WMo3S8 (space group P-6m2, no. 187), under biaxial strain of +0.5% in the (0001) plane / optB88-vdW / hole mass (harmonic mean over directions): 0.702 m_e
Pb2AlNbO6 (space group Pmm2, no. 25) / mBJ / hole mass (harmonic mean over directions): 0.597 m_e
Zn3SeTe2 (space group I-4m2, no. 119) / DFT-LDA / hole mass (harmonic mean over directions): 0.187 m_e / shear modulus (Hill average): 23.61 GPa / Young's modulus (Hill average): 62.56 GPa / elastic constant C11: 97.89 GPa / elastic constant C12: 32.79 GPa
YNbO4 (yttrium orthoniobate) (space group Cmmm, no. 65) / rSCAN / hole mass (harmonic mean over directions): 2.296 m_e
TiSiC2 (space group P3m1) / DFT (PBE) (remark: doubtful) / hole mass (harmonic mean over directions): 1.303 m_e
GeSc2SeTe3 (space group Imm2) / DFT (PBE) / hole mass (harmonic mean over directions): 0.402 m_e
Mg2CdZn2O5 (space group R3m, no. 160), under uniaxial strain of -1.5% in the [0001] direction / mBJ / hole mass (harmonic mean over directions): 1.315 m_e
Pb3Sn2TiO9 (space group Pm, no. 6), under biaxial strain of +1.6% in the (001) plane / AM05 / hole mass (harmonic mean over directions): 0.807 m_e
BiCuSO (space group P4/nmm, no. 129), in the BiCuSeO lattice / DFT-LDA (remark: doubtful: the gap is so narrow that the bands may be inverted) / hole mass (harmonic mean over directions): 0.748 m_e
Ga4P2AsSb (space group I-4, no. 82) / DFT (PBEsol) / hole mass (harmonic mean over directions): 0.145 m_e
MgS (space group P63mc) / DFT (PBE) / hole mass (harmonic mean over directions): 0.774 m_e
Mg2TiGeO6 (space group R3, no. 146), at 15 GPa / DFT (PBE) / hole mass (harmonic mean over directions): 1.508 m_e
NaReO4 (sodium rhenate(VII)) (space group I4_1/amd, no. 141) / r2SCAN+rVV10 / hole mass (harmonic mean over directions): 2.425 m_e
Sn2Ge3SiN8 (space group Cm, no. 8), under uniaxial strain of -1.2% in the [001] direction / PW91 / hole mass (harmonic mean over directions): 0.863 m_e
KNaMgF4 (space group I4mm, no. 107), -3.6% equibiaxial strain in (001), other strain components zero / mBJ (remark: doubtful) / hole mass (harmonic mean over directions): 6.293 m_e
GaAl7N8 (space group P3m1, no. 156), at 4.5 GPa / DFT-LDA / hole mass (harmonic mean over directions): 0.784 m_e